Computed values

| formula | system | method | remark | result |
|---|---|---|---|---|
| the aqueous cleavage of the Si-O bond of Si(OH)2F-OSiH3 (a cluster model of SiO2) by OH⁻ | 4 further explicit waters, etchant at 1 mol/L, associative path | r2SCAN-D4/SMD//B3LYP-D4 | this method missed its lab check | Gibbs energy of the reactant complex relative to the separated reactants (25 °C) -37.3 kJ/mol; Gibbs energy of the first transition state relative to the separated reactants (Si-O forms and 2 H transfers, 25 °C) 21.2 kJ/mol; Gibbs energy of the intermediate relative to the separated reactants (adduct, 25 °C) -25.5 kJ/mol; Gibbs energy of the second transition state relative to the separated reactants (Si-O breaks, 25 °C) 6.4 kJ/mol; Gibbs energy of the product complex relative to the separated reactants (25 °C) -32.8 kJ/mol |
| the aqueous cleavage of the Si-N bond of Si(NHSiH3)(OH)2-NHSiH3 (a cluster model of silicon nitride) by H2F3⁻ | 3 further explicit waters, etchant at 1 mol/L, associative path | LC-ωPBE-D3(BJ)/SMD//B3LYP-D4 | this method missed its lab check | Gibbs energy of the reactant complex relative to the separated reactants (25 °C) 16.8 kJ/mol; Gibbs energy of the first transition state relative to the separated reactants (Si-F forms and H transfer, 25 °C) 57.8 kJ/mol; Gibbs energy of the intermediate relative to the separated reactants (adduct, 25 °C) -4.7 kJ/mol; Gibbs energy of the second transition state relative to the separated reactants (Si-N breaks, 25 °C) 8.8 kJ/mol; Gibbs energy of the product complex relative to the separated reactants (25 °C) -40.9 kJ/mol |
| aqueous cleavage of the Si-O bond of Si(OSi(OH)3)F2-OSi(OH)3 (a cluster model of SiO2) by HF2⁻ | plus 3 explicit H2O, etchant conc. 1 M, proceeding associatively | r2SCAN-D4/SMD//B3LYP-D4 | this method missed its lab check | Gibbs energy of the reactant complex relative to the separated reactants (25 °C) -21.2 kJ/mol; Gibbs energy of the first transition state relative to the separated reactants (Si-F forms, 25 °C) 2.1 kJ/mol; Gibbs energy of the first intermediate relative to the separated reactants (adduct, 25 °C) -14.5 kJ/mol; Gibbs energy of the second transition state relative to the separated reactants (Si-F forms and H transfer, 25 °C) 3.6 kJ/mol; Gibbs energy of the second intermediate relative to the separated reactants (adduct, 25 °C) -18.8 kJ/mol; Gibbs energy of the third intermediate relative to the separated reactants (adduct, 25 °C) -24.9 kJ/mol |
| aqueous-phase Si–F bond cleavage by H2O in a Si(SiH$_{3}$)$_{3}$–F cluster representing silicon after halogen etching | associative pathway in pure water, 2 extra explicit H2O | DLPNO-CCSD(T)/CBS//B3LYP-D4 plus ωB97M-V/SMD solvation | this method missed its lab check | Gibbs energy of the reactant complex relative to the separated reactants (25 °C) 26.0 kJ/mol; Gibbs energy of the first transition state relative to the separated reactants (Si-O forms, 25 °C) 82.9 kJ/mol; Gibbs energy of the first intermediate relative to the separated reactants (adduct, 25 °C) 78.1 kJ/mol; Gibbs energy of the second intermediate relative to the separated reactants (adduct, 25 °C) 94.6 kJ/mol; Gibbs energy of the third transition state relative to the separated reactants (Si-F breaks and 2 H transfers, 25 °C) 100.1 kJ/mol; Gibbs energy of the product complex relative to the separated reactants (25 °C) 37.4 kJ/mol |
| the aqueous cleavage of the Si-Si bond of Si(SiH3)F2-SiH3 (a cluster model of silicon) by F⁻ | 6 further explicit waters, etchant at 1 mol/L, associative path | ωB97M-V/C-PCM//B3LYP-D4 | this method missed its lab check | Gibbs energy of the reactant complex relative to the separated reactants (25 °C) 13.1 kJ/mol; Gibbs energy of the first transition state relative to the separated reactants (Si-F forms and Si-O forms, 25 °C) 52.1 kJ/mol; Gibbs energy of the first intermediate relative to the separated reactants (adduct, 25 °C) 5.6 kJ/mol; Gibbs energy of the second transition state relative to the separated reactants (Si-Si breaks, 25 °C) 48.6 kJ/mol; Gibbs energy of the second intermediate relative to the separated reactants (with the bond broken and a new group on the center, 25 °C) 33.7 kJ/mol; Gibbs energy of the third transition state relative to the separated reactants (H transfer, 25 °C) 28.4 kJ/mol |
| aqueous cleavage of the Si-N bond of SiCl(OH)2-NHSiH3 (a cluster model of nitride with leftover Cl) by HF2⁻ | plus 3 explicit H2O, etchant conc. 1 M, proceeding associatively | PBE0-D3(BJ)/SMD//B3LYP-D4 | this method missed its lab check | Gibbs energy of the reactant complex relative to the separated reactants (25 °C) 2.1 kJ/mol; Gibbs energy of the intermediate relative to the separated reactants (adduct, 25 °C) -3.8 kJ/mol; Gibbs energy of the second transition state relative to the separated reactants (Si-N breaks, 25 °C) 3.8 kJ/mol; Gibbs energy of the product complex relative to the separated reactants (25 °C) -43.0 kJ/mol |
| HF$_{2}$⁻ attack on a SiH$_{2}$(GeH$_{3}$)-GeH$_{3}$ cluster representing SiGe with Si–Ge bond rupture in aqueous medium | plus 4 explicit H2O, etchant conc. 1 M, proceeding associatively | LC-ωPBE-D3(BJ)/SMD//B3LYP-D4 | this method missed its lab check | Gibbs energy of the reactant complex relative to the separated reactants (25 °C) 24.1 kJ/mol; Gibbs energy of the first transition state relative to the separated reactants (Si-F forms and 2 H transfers, 25 °C) 69.1 kJ/mol; Gibbs energy of the first intermediate relative to the separated reactants (adduct, 25 °C) 58.0 kJ/mol; Gibbs energy of the second intermediate relative to the separated reactants (with the bond broken and a new group on the center, 25 °C) 98.2 kJ/mol; Gibbs energy of the third transition state relative to the separated reactants (Si-F forms and 2 H transfers, 25 °C) 104.8 kJ/mol; Gibbs energy of the third intermediate relative to the separated reactants (with the bond broken and a new group on the center, 25 °C) 87.1 kJ/mol |
| the aqueous cleavage of the Si-H bond of Si(OSiH3)(SiH3)2-H (a cluster model of silicon's native oxide) by HF with H3O⁺ | 3 further explicit waters, etchant at 1 mol/L, its parts already together, associative path | r2SCAN-D4/SMD//B3LYP-D4 | this method missed its lab check | Gibbs energy of the reactant complex relative to the separated reactants (25 °C) 34.7 kJ/mol; Gibbs energy of the first transition state relative to the separated reactants (Si-F forms and 2 H transfers, 25 °C) 61.8 kJ/mol; Gibbs energy of the first intermediate relative to the separated reactants (adduct, 25 °C) 57.5 kJ/mol; Gibbs energy of the second transition state relative to the separated reactants (H transfer, 25 °C) 62.3 kJ/mol; Gibbs energy of the second intermediate relative to the separated reactants (adduct, 25 °C) 59.4 kJ/mol; Gibbs energy of the third transition state relative to the separated reactants (Si-H breaks and H transfer, 25 °C) 70.8 kJ/mol |